Calculations on an additional He atom in a-Ti$_{37}$Al$_{27}$C$_{36}$ (ground-state site, average across supercells) with r2SCAN (remark: a most stable site has a host atom moved to another place, and a lower one may have been missed; a learned potential made the glass) yield a minimum He–host separation of 1.95 Å and a He coordination number of 1.3.
Calculations on an additional He atom in a-WSi$_{2}$ (ground-state site, average across supercells) with r2SCAN (remark: a most stable site has a host atom moved to another place, and a lower one may have been missed; a learned potential made the glass) yield a minimum He–host separation of 2.49 Å and a He coordination number of 12.7.